Task: estimate the r2SCAN result for Y₂CuIn₈ (No. 123).
Answer: volume 24 Å^3/atom

Task: estimate the r2SCAN result for Ni₄Pd₅Ag (No. 123).
Answer: formation energy from the elements 0.0 eV/atom